[DFT (PBEsol)] AgCuF3(001) surface (Pnma), 8.3 Å film (remark: doubtful): magnetization M = 0.1 μ_B/atom
[HSE06 hybrid DFT] Ti3Pd4In2 (P-3m1): magnetization M = 0.3 μ_B/atom